RuRhGa2 (space group P4/mmm)
functional: GGA-PBEsol
elastic modulus C13: 160.8 GPa
elastic modulus C33: 342.0 GPa
elastic modulus C44: 105.9 GPa
intraband plasma frequency ω_p (isotropic average): 5.744 eV
basal-plane Drude plasma energy ħω_p: 5.848 eV
free-carrier plasma energy in the c direction: 5.530 eV